formula; space group; system; method; remark; highest optical phonon frequency at Γ [cm-1]
Al5As2Sb3; R3m; -; PBEsol; without LO-TO splitting; 360
Ba3Zr2PbO9; P-3m1; -1.5% biaxial strain in the (0001) plane; PBEsol; without LO-TO splitting; 794
ZrNiCuSi2; I-4m2; -; PBEsol; without LO-TO splitting; 513
Ga4AlP2As3; R3m; +1.5% biaxial strain in the (0001) plane; r2SCAN; without LO-TO splitting; 403
CsSbCl6; R-3; -; r2SCAN; without LO-TO splitting; 323
YLu3Zr2P6; Amm2; -; PET-OMAD-S (machine-learned potential); without LO-TO splitting; 339
K4PtP2S8; P-1; -; HSE06; without LO-TO splitting; 608
ordered Cd0.75Zn0.25Se0.75Te0.25; Cm; +1.5% axial strain along [100] at fixed cross-section; PBEsol; without LO-TO splitting; 189